{"compound": "Co15Ge2Si3", "space_group": "Immm", "system": "(001) surface, slab: large", "method": "DFT (r2SCAN)", "O adsorption energy (r2SCAN) [eV]": 0.22}
{"compound": "(001)-oriented Pt5SnBi surface", "space_group": "I4/mmm", "method": "DFT (r2SCAN)", "O adsorption energy (r2SCAN) [eV]": 1.74, "adsorption energy of OH calculated with the r²SCAN functional [eV]": 0.57, "r²SCAN adsorption energy difference ΔE_O − ΔE_OH [eV]": 1.17}
{"compound": "Fe3Pt2Ga", "space_group": "Immm", "system": "(001) surface, slab: large", "method": "DFT (r2SCAN)", "O adsorption energy (r2SCAN) [eV]": 0.66}
{"compound": "MnFe14Ga", "space_group": "Cmmm", "system": "(001) surface", "method": "DFT (r2SCAN)", "O adsorption energy (r2SCAN) [eV]": -1.22}
{"compound": "(0001)-oriented Ni2Cu5Sn4Sb4 surface", "space_group": "P-3m1", "system": "slab: large", "method": "DFT (r2SCAN)", "O adsorption energy (r2SCAN) [eV]": 1.19}
{"compound": "(001)-oriented Mg5Rh4Hg2 surface", "space_group": "I4/mmm", "method": "DFT (r2SCAN)", "O adsorption energy (r2SCAN) [eV]": 1.28}
{"compound": "(010)-oriented FeCo2 surface", "space_group": "Fmmm", "system": "slab: large", "method": "DFT (r2SCAN)", "O adsorption energy (r2SCAN) [eV]": -0.38}
{"compound": "(110)-oriented FeCo3 surface", "space_group": "Fm-3m", "method": "DFT (r2SCAN)", "O adsorption energy (r2SCAN) [eV]": -0.57}
{"compound": "(111)-oriented Zr2Ir6B surface", "space_group": "Fm-3m", "method": "DFT (r2SCAN)", "O adsorption energy (r2SCAN) [eV]": -0.51, "N adsorption energy (r2SCAN) [eV]": -0.22, "r²SCAN adsorption energy difference ΔE_N* − ΔE_O* [eV]": 0.29}
{"compound": "(001)-oriented VZn surface", "space_group": "Cmme", "system": "slab: large", "method": "DFT (r2SCAN)", "O adsorption energy (r2SCAN) [eV]": 0.38}
{"compound": "(001)-oriented Co5NiGeSi surface", "space_group": "Pmmn", "system": "slab: large", "method": "DFT (r2SCAN)", "O adsorption energy (r2SCAN) [eV]": 0.13}
{"compound": "(301)-oriented Co5Pt4 surface", "space_group": "I4/mmm", "method": "DFT (r2SCAN)", "O adsorption energy (r2SCAN) [eV]": -0.09}
{"compound": "(0001)-oriented Sc5Hg2B8 surface", "space_group": "P-3m1", "system": "slab: large", "method": "DFT (r2SCAN)", "O adsorption energy (r2SCAN) [eV]": 1.63}
{"compound": "Ni8O7", "space_group": "P-3m1", "system": "(01-15) surface, slab: large", "method": "DFT (r2SCAN)", "O adsorption energy (r2SCAN) [eV]": 0.33, "adsorption energy of SH calculated with the r²SCAN functional [eV]": -1.41, "r²SCAN adsorption energy difference ΔE_O − ΔE_SH [eV]": 1.73}
{"compound": "CoPt", "space_group": "C2/m", "system": "(001) surface, slab: large", "method": "DFT (r2SCAN)", "O adsorption energy (r2SCAN) [eV]": 1.22}
{"compound": "(001)-oriented Co2NiPt3 surface", "space_group": "P2_1/m", "method": "DFT (r2SCAN)", "O adsorption energy (r2SCAN) [eV]": 0.44}
{"compound": "(0001)-oriented Co2RhIr surface", "space_group": "R3m", "system": "slab: large", "method": "DFT (r2SCAN)", "O adsorption energy (r2SCAN) [eV]": 0.62}